First-principles data

ordered Cd$_{0.4}$Zn$_{0.6}$Se in I$\bar{4}$m2, no. 119 / r2SCAN meta-GGA / lowest optical phonon at the zone centre (negative if imaginary): 37.66 cm⁻¹ / mean electronic relative permittivity: 6.514 / long-wavelength refractive index (mean over directions): 2.552